DFT results

HSE06 run on ZrHfO4 (space group Pc), La–Mg defect pair (La_Hf–Mg_Hf), polar orthorhombic phase, Hf and Zr in alternate (001) planes, charge 0, spin 1/2, about C1 symmetry, nucleus: O with 2 Zr at 2.09 to 2.10 Å, 1 O at 2.15 Å and 1 Hf at 2.58 Å, with the most spin (remark: a lower, rearranged state exists) finished: isotropic ¹⁷O hyperfine coupling a = -47.4 MHz, axial ¹⁷O hyperfine coupling b (A∥ = a + 2b) = -96.6 MHz, quadrupole coupling eQVzz/h of ¹⁷O = -9.72 MHz, field-gradient asymmetry η = 0.15, net spin on the atom (in its Voronoi cell) = 0.609 electrons, net s spin on the atom (in its PAW sphere) = 0.010 electrons
r2SCAN+rVV10 run on AlN(10-10), with one F on each top Al and one H on each top N, etch step *Al + *NH2 + HF(g) → *Al-F + NH3(g) (HF turning NH2 into NH3; once the site has reacted with 1 HF), 0.93 nm² cell (remark: the saddle covers only a later part of the step) finished: change in the cell's outward dipole (at the transition state, from the surface before the step) = -0.29 e Å
HSE06 ΔSCF on r2SCAN geometries run on amorphous In-Zn oxide (In:Zn = 1:2), Zn atom (neighbours O at 1.89, 2.01, 2.02 and 2.03 Å; nearest metal Zn at 2.72 Å; 2.65 Å from the defect) at an O vacancy (charge +2; the missing O was bonded to 1 In and 3 Zn; nearest metals Zn at 1.9 Å, Zn at 2.3 Å, In at 2.3 Å, Zn at 2.6 Å and Zn at 2.9 Å) (remark: not checked against measurements; a learned potential made the glass; without the cell's charged background, about 0.2 eV higher per unit of positive charge) finished: core-level Zn 2p binding-energy shift (relative to its element's mean in the defect-free film) = 0.12 eV
rev-vdW-DF2 run on single Sr atom on free-standing ML 1H-NbS2 with one empty S column, where the atom settles on the sheet (remark: the same calculation in r2SCAN+rVV10 missed its lab check) finished: distance from the sheet's mid-plane = 2.85 Å
r2SCAN on r2SCAN+rVV10 geometries run on Ta2O5 in the amorphous state, reaction Ta-O + CH3OH → Ta-OCH3 + H-O of one molecule with one Ta-O bond, for one 1.9 Å Ta–O bond chosen for its low-energy transition state, attacked Ta coordinated by 6 O, leaving O by 2 Ta, Ta–O–Ta angle 130° (remark: the same calculation in r2SCAN+rVV10 missed its lab check on reaction energies; a learned potential made the glass; other bonds change too; the search is unsure in glasses with a metal; the attacked bond doesn't fully break) finished: reaction energy (from the free gas and the empty glass, negative if favourable) = -0.12 eV
HSE06 on r2SCAN geometries run on amorphous phase of In-Ga-Zn-O with 3:1:1 cation stoichiometry, O atom (bonded to 2 In and 1 Ga; 3.00 Å from the defect) at interstitial H (charge -1; as H on metal; nearest metals Zn at 1.6 Å, In at 2.3 Å, In at 2.6 Å, Zn at 3.7 Å and Ga at 3.7 Å) (remark: such values missed their lab check; a learned potential made the glass; usually not the lowest form at this charge; includes a lasting rearrangement of the glass) finished: quadrupole coupling C_Q of ¹⁷O = 4.68 MHz
rev-vdW-DF2//r2SCAN+rVV10 run on bare (111)B face of GaAs reconstructed with 2×2 periodicity, reaction CBr4(g) → CBr3* + Br* (dissociative adsorption) at two atoms of one trimer (bare As and bare As), surface cell area 1.66 nm² (remark: r2SCAN+rVV10 missed its lab check on barriers; a structure isn't fully relaxed; the path was followed in a higher electronic state) finished: activation barrier (from the adsorbed state) = 1.21 eV, transition-state energy (relative to the separated reactants) = 0.69 eV, reverse barrier = 1.54 eV, overall barrier (largest rise from any state to a later one) = 1.21 eV
ωB97M-V//ωB97X-D3(BJ) run on gaseous CHF2CF2CH2F, name: 1,1,2,2,3-pentafluoropropane (remark: the ion is at best metastable) finished: F 2p share of the extra electron's orbital in the fragmented anion = 76 %, C 2p share of the extra electron's orbital in the fragmented anion = 20 %, root-mean-square radius of the extra electron's orbital in the fragmented anion = 1.6 Å
r2SCAN+rVV10 run on an O vacancy near the interface of amorphous Al2O3 on monolayer WSe2, 4.9 Å into the amorphous Al2O3 from interface 2, at a site bonded to 3 Al (remark: one site in one model; not converged with the cell's size; a lower structure may be missing; the same calculation in HSE06 missed its lab check) finished: transition level above valence band of monolayer WSe2 (+2/0) = 1.02 eV
PBE0-D4//rev-vdW-DF2 run on the sublimation Zr2(C7H17N2O)2(OEt)6(s) → Zr2(C7H17N2O)2(OEt)6(g) (C7H17N2O has SMILES CN(C)CC([O-])CN(C)C), molecular crystal, space group P-1, 2 formula units per primitive cell, hypothetical packing copied from the Ti analogue, an ordered model of a disordered crystal (remark: the same calculation in rev-vdW-DF2 missed its lab check on differences between like compounds) finished: static sublimation energy (no vibrations) = 154.7 kJ/mol, sublimation enthalpy at 298 K (estimated as the static energy minus 2RT) = 149.8 kJ/mol, D4 dispersion part of the static sublimation energy = 181.1 kJ/mol
r²SCAN run on rutile SnO2 (space group P4_2/mnm), substitutional Zn impurity at the Sn site (Zn_Sn), total spin moment of 1 μB in the -1 charge state and 0 μB in the -2 charge state (remark: from an extrapolated curve; such barriers missed their lab check, and real ones can be far lower) finished: Marcus capture barrier (electron capture at charge -1) = 0.21 eV, classical capture barrier from the configuration-coordinate curves (hole capture at charge -2) = 0.03 eV, Marcus capture barrier (hole capture at charge -2) = 0.02 eV
r²SCAN run on amorphous gallium-zinc oxide (2:1 Ga:Zn), Ga atom (bonded to 4 O; 3.28 Å from the defect) at an O vacancy with one H 3.6 Å away (charge -1; as H on metal; the missing O was bonded to 2 Ga and 1 Zn; the metals nearest to the vacant site are Ga at 1.5 Å, Ga at 1.6 Å, Zn at 2.1 Å, Ga at 3.2 Å and Ga at 3.2 Å) (remark: such values missed their lab check; a learned potential made the glass; metals trap two of the electrons; includes a lasting rearrangement of the glass) finished: quadrupole coupling C_Q of ⁷¹Ga = -9.1 MHz, field-gradient asymmetry η = 0.89